Simulation summary

[rev-vdW-DF2] cyclo-CH(CH3)CH2CH2CH2CH2 adsorption structure on Rh(111): minimum bond length from adsorbed-species hydrogen to surface rhodium = 2.00 Å, r_max(C–C), adsorbate-internal bonds = 1.55 Å, d_C–H of the adsorbed species = 1.14 Å